Computed values

* CeRb₂Br₂Cl₄ [No. 139]: r2SCAN+rVV10 shifted to the HSE06 gap n_∞ 1.81, clamped-ion dielectric permittivity ε(∞) 3.29, refractive index at 589 nm 1.89, optical birefringence (λ → ∞) 0.051, Δn(589 nm) 0.075, ν_d 12
* CdCr2PaO8 [I-4m2]: r2SCAN+U shifted to the HSE06 gap n_∞ 2.25, clamped-ion dielectric permittivity ε(∞) 5.05, refractive index at 589 nm 2.42, optical birefringence (λ → ∞) 0.209, Δn(589 nm) 0.322, photon energy at which the direct absorption coefficient reaches 1 μm⁻¹ 2.54 eV